Calculations on CaRhGeSi2 (I4mm, #107) with r2SCAN yield a formation enthalpy of -0.61 eV/atom. Calculations on HfZrSn2S8 (I-4m2) with PET-MAD-S 1.6 (machine-learned potential) yield a formation enthalpy of -0.97 eV/atom. With PBEsol, we obtain for ordered Cs0.5Rb0.5AuO (Immm, #71) a formation enthalpy of -0.83 eV/atom. Calculations on CsInF3 (R-3, #148) with HSE06 yield a formation enthalpy of -2.59 eV/atom. Calculations on Ca3In3Sn2 (Cmcm, #63) with PBEsol yield a formation enthalpy of -0.49 eV/atom. Calculations on Pb4CdTe5 (C2/m, #12) with MACE-MPA-0 (machine-learned potential) yield a formation enthalpy of -0.41 eV/atom. Calculations on Zr2V2Cu3AgGa8 (Fmm2, #42) with PBEsol yield a formation enthalpy of -0.21 eV/atom. Calculations on LaYCu4Si4 (Cmmm, #65) with LAK (remark: doubtful: it includes the strain energy of another functional's geometry) yield a formation enthalpy of -0.54 eV/atom. Calculations on RhNiCu2 (R-3m) with r2SCAN yield a formation enthalpy of 0.08 eV/atom. Calculations on MnRhCoSi (F-43m, #216) with HSE06 (remark: doubtful: it includes the strain energy of another functional's geometry) yield a formation enthalpy of -0.69 eV/atom. With MACE-MPA-0 (machine-learned potential), we obtain for LiCd2GaSe4 (I-42m, #121) a formation enthalpy of -0.78 eV/atom. With vdW-DF3-opt2, we obtain for IrCu2Al4 (Cmmm) (remark: doubtful: it includes the strain energy of another functional's geometry) a formation enthalpy of -0.47 eV/atom. With HSE06, we obtain for La4FeCuCo2Ge8 (Cm, #8) a formation enthalpy of -0.55 eV/atom. With r2SCAN+SOC, we obtain for ScAuCuGa (F-43m, #216) (remark: doubtful: it includes the strain energy of another functional's geometry) a formation enthalpy of -0.53 eV/atom. Calculations on ScCuOS (P4/nmm, #129) with r2SCAN (remark: doubtful: it includes the strain energy of another functional's geometry) yield a formation enthalpy of -2.10 eV/atom. Calculations on La2RhPtP2 (P-6m2, #187) with LDA (remark: doubtful: it includes the strain energy of another functional's geometry) yield a formation enthalpy of -1.34 eV/atom. Calculations on HfNAt (Pmmn, #59) with rVV10 yield a formation enthalpy of -1.42 eV/atom. Calculations on RbCuF3 (I4/mcm, #140) with HSE06 yield a formation enthalpy of -2.10 eV/atom. With LDA, we obtain for Y2Ni6B (Fm-3m, #225) (remark: doubtful: it includes the strain energy of another functional's geometry) a formation enthalpy of -0.41 eV/atom. With PBEsol, we obtain for CuAgAl2S3Te (P1, #1) a formation enthalpy of -0.63 eV/atom. Calculations on Ag4Cu2Ni3 (Cm) with PET-OMat-S (machine-learned potential) yield a formation enthalpy of 0.12 eV/atom. With HSE06, we obtain for MoAl2Cu3 (C2, #5) (remark: doubtful: a missing or small moment may come from starting with too little spin, or none) a formation enthalpy of 0.09 eV/atom. With PET-OMat-S (machine-learned potential), we obtain for Ge4Sn4SeSTe6 (I4mm) a formation enthalpy of -0.20 eV/atom. With LDA, we obtain for ordered In0.2Al0.8P0.4As0.6 (Cm, #8) (remark: doubtful: it includes the strain energy of another functional's geometry) a formation enthalpy of -0.48 eV/atom.